First-principles data

formula	symmetry	case	theory	remark	principal ²⁹Si hyperfine value (smallest in size) [MHz]	principal ²⁹Si hyperfine value (middle in size) [MHz]	principal ²⁹Si hyperfine value (largest in size) [MHz]
4H-SiC	P63mc	interstitial O next to interstitial O, 4H polytype, charge +1, spin 1/2, about Cs symmetry, nucleus: Si with 4 C at 1.81 to 1.89 Å, 1.81 Å from the atom with the most spin, mean of 2 alike	HSE06 hybrid DFT	this charge is never the stable one; the isotropic part lacks core polarization	24.1	24.9	27.7
Si	-	In(Si)-V(Si), charge -2, spin 1/2, about C2h symmetry, nucleus: Si with 3 Si at 2.34 to 2.38 Å and 1 In at 2.81 Å, 3.76 Å from the atom with the most spin, mean of 2 alike	HSE06 hybrid DFT	rough, as it's sensitive to the k-mesh; the isotropic part lacks core polarization	33.1	33.5	36.5
Si2N2O	Cmc21	F on O's site next to a vacancy of N, charge +1, spin 1/2, about C1 symmetry, nucleus: Si with 2 N at 1.72 to 1.73 Å, 2.65 Å from the atom with the most spin	HSE06 hybrid DFT	this charge is never the stable one; the isotropic part lacks core polarization	65.0	125	133
α-quartz SiO₂	-	Ge(Si)-V(O), charge -1, spin 1/2, about C1 symmetry, nucleus: Si with 3 O at 1.64 to 1.66 Å and 1 Ge at 2.62 Å, 2.62 Å from the atom with the most spin	HSE06 hybrid DFT	a lower, rearranged state exists; the isotropic part lacks core polarization	-929	-932	-1029
β-Si₃N₄	P6₃/m, No. 176	C(N)-Oᵢ, charge 0, spin 1/2, on the N site with 3 Si at a mean 1.74 Å, about Cs symmetry, nucleus: Si with 3 N at 1.72 to 1.73 Å and 1 C at 1.89 Å, 2.54 Å from the atom with the most spin, mean of 2 alike	HSE06 hybrid DFT	the isotropic part lacks core polarization	-102	-103	-134